Calculated properties

[r2SCAN] Nb₁₆N (space group P4/mmm), no spin: formation energy = -0.15 eV atom⁻¹
[r2SCAN] Sc₁₅W₁₆MoN₄₈ (space group P1): formation energy = -1.05 eV atom⁻¹